Computed values

1. HfSiO4 (I41/amd), P on Si's site next to Ti on Hf's site, charge -1, Cs symmetry: PBEsol at r2SCAN's lattice mean distance from P to 4 O neighbours (for the defect's P) 1.547 Å